CrH2(110) slab [I4/mmm, No. 139], terminated by Cr over 2 H; DFT-r2SCAN; WF 4.44 eV
LiMg2Tl(110) slab [Fm-3m, No. 225], terminated by LiMg2Tl over LiMg2Tl; DFT-r2SCAN; WF 3.79 eV
C18Sr(0001) slab [P-62m, No. 189], terminated by half a layer of Sr over 6 C; r2SCAN+rVV10; WF 2.96 eV
Sc3HfAl8 [R3m], (0001) surface, ending in Sc over Al, Sc, 3 Al and Sc; DFT-r2SCAN; WF 3.58 eV
AlN8Ta7(311) slab [Fm-3m, No. 225], terminated by 2 N (out of 3 N) over AlTa (out of AlTa3) and 3 N; DFT-r2SCAN; WF 4.05 eV
BaMo2O12P3(10-11) slab [R-3c, No. 167], terminated by O over 2 O; DFT-r2SCAN; WF 4.85 eV
In2LaPd4(001) slab [I4/mmm, No. 139], terminated by LaPd4 over 2 In; DFT-r2SCAN; WF 3.93 eV
Ir4Sc3Zn(100) slab [P4/mmm, No. 123], terminated by half a layer of Ir over Sc3Zn; DFT-r2SCAN; WF 4.02 eV
PtAsP [P213], (210) surface, ending in As over half a plane of Pt and P; DFT-r2SCAN; WF 4.93 eV
Bi7C12Fe8La21(100) slab [Fm-3m, No. 225], terminated by La5Bi5 over 2 C; DFT-r2SCAN; WF 3.19 eV
ordered Ta0.5Nb0.5SiAs(100) slab [P4mm, No. 99], terminated by NbSiAs over TaSiAs; DFT-r2SCAN; WF 4.43 eV
EuAl2 [Fd-3m], (111) surface, ending in Al over Eu; DFT-r2SCAN; WF 3.37 eV
B18Ba2Sr(001) slab [P4/mmm, No. 123], terminated by Ba over B, 4 B, B and Sr; DFT-r2SCAN; WF 2.07 eV
CaIrO6Sc(10-12) slab [P-31c, No. 163], terminated by O over O, O and O; DFT-r2SCAN; WF 6.45 eV
Dy5S7(001) slab [C2/m, No. 12], terminated by S over Dy; DFT-r2SCAN; WF 3.56 eV
CuGa4PtSc2(001) slab [Amm2, No. 38], terminated by Cu over 2 Ga; DFT-r2SCAN; WF 4.47 eV
IrO4Sr2(103) slab [I4/mmm, No. 139], terminated by half a layer of O over Sr; DFT-r2SCAN; WF 4.89 eV
AgAuBa2P2(0001) slab [P-6m2, No. 187], terminated by half a layer of Ba over AuP; r2SCAN+rVV10; WF 1.69 eV
Cu2LaScSi2(10-10) slab [P-3m1, No. 164], terminated by CuSi over LaSc; DFT-r2SCAN; WF 4.23 eV
N5Ti8(101) slab [P-4m2, No. 115], terminated by 2 Ti over Ti2N2; DFT-r2SCAN; WF 2.95 eV
Zr4C2TeSe [P-6m2], (10-10) surface, ending in Se (out of Zr2Se) over 2 Zr (out of Zr2Te) and 2 C; DFT-r2SCAN; WF 3.56 eV
PRuTa(210) slab [Pnma, No. 62], terminated by P over Ta; DFT-r2SCAN; WF 4.45 eV
AgCa2Pd2(011) slab [Immm, No. 71], terminated by Ca over Pd; DFT-r2SCAN; WF 3.04 eV
ThCr2Si2-type Co2Si2Sr(001) slab, terminated by half a layer of Sr over Si; DFT-r2SCAN; WF 1.73 eV
VPt8 [I4/mmm], (110) surface, ending in 3 Pt over VPt2; DFT-r2SCAN; WF 5.44 eV
Pd2PuSi2(101) slab [I4/mmm, No. 139], terminated by half a layer of Pu over Pd; DFT-r2SCAN; WF 2.82 eV
BaPd3Sn2 [P6mm], (0001) surface, ending in 2 Sn over Ba; DFT-r2SCAN; WF 4.09 eV
Co5NiS8(111) slab [F-43m, No. 216], terminated by Co over 3 S; DFT-r2SCAN; WF 5.46 eV
ErZn12(101) slab [I4/mmm, No. 139], terminated by half a layer of Zn over Zn and 4 Zn; DFT-r2SCAN; WF 4.37 eV
LaMo6S4Se4(001) slab [P1, No. 1], terminated by Se over MoSeS; DFT-r2SCAN; WF 5.32 eV
AsSc4Te3(110) slab [Cmmm, No. 65], terminated by half a layer of Te over 2 Sc; DFT-r2SCAN; WF 4.54 eV
O8TiV3(001) slab [Cm, No. 8], terminated by O over O, VO and Ti; DFT-r2SCAN; WF 4.75 eV